Computed values

m-HfO2, Sn-Y pair (Sn_Hf–Y_Hf), lowest-energy structure taken separately for each charge by DD-r²SCAN (remark: not checked against measurements) → relaxation volume ΔV_rel of the 0 charge state 9.3 Å³
diamond-cubic Ge, Ga-N pair (Ga_Ge–N_Ge), lowest-energy structure taken separately for each charge by DD-r²SCAN → relaxation volume ΔV_rel of the 0 charge state -25.7 Å³, formation energy sensitivity to equibiaxial tensile strain in the (001) plane for the defect with charge 0, ∂E_form/∂ε 154 meV/%, rate of change of the formation energy with uniaxial-stress tensile strain along [110], q = 0, lowest value over orientations 75 meV/%, strain derivative of the defect formation energy for uniaxial stress along [110] (tensile strain positive), charge state 0, maximum over defect orientations 76 meV/%
m-ZrO2, Mg-N pair (Mg_Zr–N_O), lowest-energy structure taken separately for each charge by r2SCAN (remark: not checked against measurements) → relaxation volume at charge +2, Fermi level at the top of the valence band 4.2 Å³, relaxation volume in charge state +2 with the Fermi level at the conduction band minimum 4.4 Å³
wurtzite GaN (P6_3mc), Ge-N pair (Ge_Ga–N_i), lowest-energy structure taken separately for each charge by r2SCAN (remark: not checked against measurements) → relaxation volume ΔV_rel of the 0 charge state 11.3 Å³, formation energy sensitivity to equibiaxial tensile strain in the (001) plane for the defect with charge 0, ∂E_form/∂ε -234 meV/%, rate of change of the formation energy with uniaxial-stress tensile strain along [100], q = 0, lowest value over orientations -115 meV/%, strain derivative of the defect formation energy for uniaxial stress along [100] (tensile strain positive), charge state 0, maximum over defect orientations -6 meV/%
wurtzite ZnO, N-Zn pair (N_O–Zn_i), lowest-energy structure taken separately for each charge by HSEsol (remark: not checked against measurements) → relaxation volume at charge +1, Fermi level at the top of the valence band 12.9 Å³, relaxation volume in charge state +1 with the Fermi level at the conduction band minimum 15.2 Å³, strain derivative of the defect formation energy, dE_f/dε, for biaxial tension in the (001) plane, q = +1, E_F at the VBM -127 meV/%, rate of change of the formation energy with uniaxial-stress tensile strain along [100], q = +1, Fermi energy at the valence band edge, lowest value over orientations -58 meV/%, upper limit over orientations of the formation energy vs. tensile strain slope, uniaxial stress along [100], charge +1, Fermi energy at the valence band edge -16 meV/%
orthorhombic Ni2Si (Pnma), O-vacancy pair (O_i–V_Si) by r2SCAN → relaxation volume V_rel calculated with a supercell of 192 lattice sites 2.2 Å³, d_min(defect–Si) 1.69 Å, O–vacancy-centre distance 1.66 Å, net atomic charge of the O defect atom from Bader analysis -1.40 e
α-quartz SiO2 (P3221), C on O's site next to C on O's site, in its lowest form at each charge by r2SCAN (remark: depends on the cell's size; not checked against measurements) → relaxation volume ΔV_rel of the 0 charge state -10.1 Å³, formation energy sensitivity to equibiaxial tensile strain in the (001) plane for the defect with charge 0, ∂E_form/∂ε 67 meV/%, rate of change of the formation energy with uniaxial-stress tensile strain along [100], q = 0, lowest value over orientations -36 meV/%, strain derivative of the defect formation energy for uniaxial stress along [100] (tensile strain positive), charge state 0, maximum over defect orientations 82 meV/%
tetragonal HfSiO4 (I4_1/amd), S-vacancy pair (S_O–V_O), in the lowest-energy configuration along its migration path by HSE06 (remark: not checked against measurements) → relaxation volume at charge +2, Fermi level at the top of the valence band 9.7 Å³, relaxation volume in charge state +2 with the Fermi level at the conduction band minimum 17.6 Å³
TaB2 (P6/mmm), C trapped at a vacancy of Ta, C next to 3 B, host B displaced off the lattice sites by r2SCAN (remark: the real crystal is probably full of vacancies, unlike this ideal one; rough, from a coarse k-mesh) → Ω_rel 1.6 Å³
hexagonal TaSi2 (P6_222), O interstitial, lowest-energy site, O coordinated by 2 Si by r2SCAN (remark: rough, from a coarse k-mesh) → Ω_rel 7.9 Å³
w-AlN, Ga-S pair (Ga_Al–S_N), lowest-energy structure taken separately for each charge by r2SCAN (remark: not checked against measurements) → relaxation volume ΔV_rel of the 0 charge state 16.6 Å³, formation energy sensitivity to equibiaxial tensile strain in the (001) plane for the defect with charge 0, ∂E_form/∂ε -276 meV/%, rate of change of the formation energy with uniaxial-stress tensile strain along [100], q = 0, lowest value over orientations -104 meV/%, strain derivative of the defect formation energy for uniaxial stress along [100] (tensile strain positive), charge state 0, maximum over defect orientations -95 meV/%
4H-SiC, Al-Al pair (Al_Si–Al_Si), lowest-energy structure taken separately for each charge by r2SCAN (remark: the spin is unsure; not checked against measurements) → relaxation volume ΔV_rel of the 0 charge state 7.1 Å³, formation energy sensitivity to equibiaxial tensile strain in the (001) plane for the defect with charge 0, ∂E_form/∂ε -114 meV/%, rate of change of the formation energy with uniaxial-stress tensile strain along [100], q = 0, lowest value over orientations -52 meV/%, strain derivative of the defect formation energy for uniaxial stress along [100] (tensile strain positive), charge state 0, maximum over defect orientations -32 meV/%
bixbyite In2O3, N-Sn pair (N_O–Sn_In), lowest-energy structure taken separately for each charge by DD-r²SCAN (remark: not checked against measurements) → relaxation volume ΔV_rel of the 0 charge state -0.3 Å³, min. slope of formation energy vs. (001) biaxial tensile strain across orientational variants of the defect, charge 0 2 meV/%, (dE_f/dε_∥)_max over orientations, (001) biaxial strain, tension positive, q = 0 5 meV/%, rate of change of the formation energy with uniaxial-stress tensile strain along [110], q = 0, lowest value over orientations -6 meV/%, strain derivative of the defect formation energy for uniaxial stress along [110] (tensile strain positive), charge state 0, maximum over defect orientations 7 meV/%
sapphire (Al2O3), La-Zn pair (La_Al–Zn_Al), lowest-energy structure taken separately for each charge by DD-r²SCAN (remark: not checked against measurements) → relaxation volume ΔV_rel of the 0 charge state 22.3 Å³
Al2Ti (Cmmm), Cl at a vacancy of Ti near Ti on Al's site, replacing one 4j Al atom, with the a axis shorter than b by r2SCAN → relaxation volume V_rel calculated with a supercell of 216 lattice sites 9.1 Å³, d_min(defect–Ti) 2.36 Å, net atomic charge of the Cl defect atom from Bader analysis -1.07 e
Au (Fm-3m), In on Au's site next to a vacancy of Au, in the lowest form on its migration path by RPBE (remark: a rival form or path lies close; the same calculation in PBEsol missed its lab check) → Ω_rel -3.4 Å³
anatase TiO2, N-Y pair (N_O–Y_Ti), lowest-energy structure taken separately for each charge by r2SCAN (remark: the pair may not be bound; not checked against measurements) → relaxation volume at charge -2, Fermi level at the top of the valence band 18.4 Å³, relaxation volume in charge state -2 with the Fermi level at the conduction band minimum 19.5 Å³, strain derivative of the defect formation energy, dE_f/dε, for biaxial tension in the (001) plane, q = -2, E_F at the VBM -257 meV/%, rate of change of the formation energy with uniaxial-stress tensile strain along [100], q = -2, Fermi energy at the valence band edge, lowest value over orientations -122 meV/%, upper limit over orientations of the formation energy vs. tensile strain slope, uniaxial stress along [100], charge -2, Fermi energy at the valence band edge -86 meV/%
B1 MgO, N-Ti pair (N_O–Ti_Mg), lowest-energy structure taken separately for each charge by DD-r²SCAN (remark: not checked against measurements) → relaxation volume at charge -1, Fermi level at the top of the valence band 8.5 Å³, relaxation volume in charge state -1 with the Fermi level at the conduction band minimum -1.9 Å³
CuAu-I ordered InGaAs2 (P-4m2), Ta on Ga's site, an ordered alloy, in its lowest form at each charge by DD-r²SCAN (remark: not checked against measurements) → relaxation volume at charge +1, Fermi level at the top of the valence band 8.2 Å³, relaxation volume in charge state +1 with the Fermi level at the conduction band minimum 24.1 Å³, strain derivative of the defect formation energy, dE_f/dε, for biaxial tension in the (001) plane, q = +1, E_F at the VBM -95 meV/%, sensitivity of the formation energy to tensile strain along [100] of the tetragonal unit cell with transverse directions stress-free, charge state +1, E_F = VBM -47 meV/%
cubic AlAs, Te-vacancy pair (Te_As–V_As), lowest-energy structure taken separately for each charge by HSE06 (remark: the pair may not be bound; not checked against measurements) → relaxation volume at charge +2, Fermi level at the top of the valence band 3.6 Å³, relaxation volume in charge state +2 with the Fermi level at the conduction band minimum -3.3 Å³, (dE_f/dε_∥)_min over orientations, (001) biaxial strain, tension positive, q = +2, E_F = E_VBM -39 meV/%, upper bound over defect orientations of the formation energy change per unit tensile biaxial strain in the (001) plane, charge +2, Fermi level at VBM 25 meV/%, rate of change of the formation energy with uniaxial-stress tensile strain along [110], q = +2, Fermi energy at the valence band edge, lowest value over orientations -30 meV/%, upper limit over orientations of the formation energy vs. tensile strain slope, uniaxial stress along [110], charge +2, Fermi energy at the valence band edge 55 meV/%
diamond cubic Si, Pt-O pair (Pt_Si–O_i), lowest-energy structure taken separately for each charge by r2SCAN → relaxation volume ΔV_rel of the 0 charge state 9.8 Å³, min. slope of formation energy vs. (001) biaxial tensile strain across orientational variants of the defect, charge 0 -140 meV/%, (dE_f/dε_∥)_max over orientations, (001) biaxial strain, tension positive, q = 0 55 meV/%, rate of change of the formation energy with uniaxial-stress tensile strain along [110], q = 0, lowest value over orientations -145 meV/%, strain derivative of the defect formation energy for uniaxial stress along [110] (tensile strain positive), charge state 0, maximum over defect orientations 81 meV/%
β-Ga2O3, S-O pair (S_O–O_i), lowest-energy structure taken separately for each charge by r2SCAN (remark: not checked against measurements) → relaxation volume ΔV_rel of the 0 charge state 20.1 Å³, formation energy sensitivity to equibiaxial tensile strain in the (001) plane for the defect with charge 0, ∂E_form/∂ε -228 meV/%, ∂E_form/∂ε for [100] uniaxial loading with free lateral relaxation, tensile strain positive, charge 0 -32 meV/%
cuprite (Cu2O), Cl-Zn pair (Cl_O–Zn_Cu), lowest-energy structure taken separately for each charge by DD-r²SCAN (remark: not checked against measurements) → relaxation volume at charge +1, Fermi level at the top of the valence band 18.5 Å³, relaxation volume in charge state +1 with the Fermi level at the conduction band minimum 21.8 Å³
alpha-Ti, Pt-vacancy pair (Pt_Ti–V_Ti), in the lowest-energy configuration along its migration path by RPBE (remark: a rival form or path lies close; the same calculation in PBEsol missed its lab check) → Ω_rel -11.7 Å³
ZrSi2 (Cmcm), interstitial P, another low site, P takes a site of Si and pushes that atom out, P next to 3 Si and 4 Zr, host Si displaced off the lattice sites, 0.36 Å from the nearest ideal Si site by r2SCAN (remark: rough, from a coarse k-mesh) → Ω_rel 15.5 Å³
rutile GeO2, Pd at the Ge position, lowest-energy structure taken separately for each charge by r2SCAN (remark: not checked against measurements) → relaxation volume at charge -1, Fermi level at the top of the valence band 9.5 Å³, relaxation volume in charge state -1 with the Fermi level at the conduction band minimum 1.3 Å³
orthorhombic TiSi (Pnma), P interstitial, lowest-energy site, P coordinated by 4 Ti and 4 Si by r2SCAN (remark: rough, from a coarse k-mesh) → Ω_rel 16.7 Å³
orthorhombic Mo2C (Pbcn), chlorine trapped by the carbon vacancy, Cl coordinated by 6 Mo by r2SCAN (remark: rough, from a coarse k-mesh) → Ω_rel 11.0 Å³
NbSi2 (P6222), off-center N on Si's site by r2SCAN → relaxation volume V_rel calculated with a supercell of 243 lattice sites 1.7 Å³, d_min(defect–Si) 1.78 Å, off-centre displacement of the N defect atom from its site 1.23 Å, net atomic charge of the N defect atom from Bader analysis -1.76 e
zinc-blende ZnS (F-43m), Cr interstitial, in the lowest-energy configuration along its migration path by r2SCAN (remark: not checked against measurements) → relaxation volume at charge +1, Fermi level at the top of the valence band 16.6 Å³, relaxation volume in charge state +1 with the Fermi level at the conduction band minimum 26.0 Å³
IrAl (Pm-3m), interstitial He, most stable site, He next to 1 Al by r2SCAN (remark: the real crystal is probably full of vacancies, unlike this ideal one; rough, from a coarse k-mesh) → Ω_rel 9.5 Å³
HfZrO4 (Pc), Y-vacancy pair (Y_Hf–V_O), ordered phase of the alloy, minimum-energy defect configuration at each q by r2SCAN (remark: not checked against measurements) → relaxation volume at charge +1, Fermi level at the top of the valence band 5.7 Å³, relaxation volume in charge state +1 with the Fermi level at the conduction band minimum 7.8 Å³, strain derivative of the defect formation energy, dE_f/dε, for biaxial tension in the (001) plane, q = +1, E_F at the VBM -62 meV/%, strain derivative of the defect formation energy under uniaxial tension along [100], charge state +1, Fermi level at the VBM -35 meV/%